DFT results

Calculations on SnInSrH (space group P3m1) with SCAN+rVV10 yield a calculated band-gap energy of 0.50 eV.
With DFT-HSE06, we obtain for the (100) surface plane of Mo₄W₄Ta (space group I4/mmm) (14.2 Å thick) a calculated band-gap energy of 0.00 eV.